Ga2S3 monolayer in the α-In2Se3 structural family, at +2% biaxial strain, in a form with sixfold metals and the middle anion centred (AbCaB), on the polar form's lattice
functional: r²SCAN
remark: not checked against measurements
energy relative to the polar form: 586.43 meV per 5-atom cell